DFT results

La3Zn4Si2 (P-62m) | PBEsol (remark: without LO-TO splitting) | highest zone-center phonon frequency: 290 cm⁻¹
MnAu$_3$ (I4/mmm) | r2SCAN (remark: not the ground state; without LO-TO splitting) | highest zone-center phonon frequency: 160 cm⁻¹
Lu$_3$NbO$_7$ (Pnma) | HSEsol (remark: without LO-TO splitting) | highest zone-center phonon frequency: 946 cm⁻¹
WAg (Pm-3m), at 12 GPa | r2SCAN (remark: without LO-TO splitting) | highest zone-center phonon frequency: 177 cm⁻¹
SrZnTi2N4 (P4mm) | MACE-MPA-0+D3(BJ) (machine-learned potential) (remark: without LO-TO splitting) | highest zone-center phonon frequency: 793 cm⁻¹
CoNi$_3$Cu$_3$ (I4mm) | MACE-MPA-0 (machine-learned potential) (remark: without LO-TO splitting) | highest zone-center phonon frequency: 263 cm⁻¹
HfZrTi2Ni2Ru2 (P-4m2) | SevenNet-l3i5 (machine-learned potential) (remark: without LO-TO splitting) | highest zone-center phonon frequency: 219 cm⁻¹
Fe$_2$Co$_3$Pt$_2$Ni (Pmm2) | MACE-MPA-0 (machine-learned potential) (remark: without LO-TO splitting) | highest zone-center phonon frequency: 265 cm⁻¹
Hg$_2$TlAlCl$_4$ (Cm) | r2SCAN (remark: without LO-TO splitting) | highest zone-center phonon frequency: 499 cm⁻¹
Nb3Pt4 (I4/mmm) | PET-OMAD-S (machine-learned potential) (remark: without LO-TO splitting) | highest zone-center phonon frequency: 228 cm⁻¹
Mg$_3$BN$_3$ (P4/mmm), +1.5% equibiaxial strain in (100), other strain components zero | HSE06 (remark: without LO-TO splitting) | highest zone-center phonon frequency: 1770 cm⁻¹
Cs$_2$Rb$_2$NiPdSe$_4$ (Pmm2) | PET-OMat-S (machine-learned potential) (remark: without LO-TO splitting) | highest zone-center phonon frequency: 245 cm⁻¹
Mg$_6$CuGa$_2$ (P$\bar{6}$2m) | HISS (remark: without LO-TO splitting) | highest zone-center phonon frequency: 260 cm⁻¹
WTa$_5$Ag$_2$ (P$\bar{4}$m2) | HISS (remark: without LO-TO splitting) | highest zone-center phonon frequency: 234 cm⁻¹
Nb$_8$Cu (I4/mmm) | GFN1-xTB (tight binding) (remark: without LO-TO splitting) | highest zone-center phonon frequency: 181 cm⁻¹
RbO$_4$Cl (P4$_2$/nmc) | MACE-MPA-0 (machine-learned potential) (remark: without LO-TO splitting) | highest zone-center phonon frequency: 1030 cm⁻¹